formula, case, method, remark, "most negative segregation energy among the sites, from the most stable site in bulk Ru (negative = attractive) [eV]"
H at the symmetric (101̄2)[12̄10] tilt GB in Ru (hcp), 1.46 solute atoms per nm², RPBE, the same calculation in r2SCAN missed its lab check, -0.08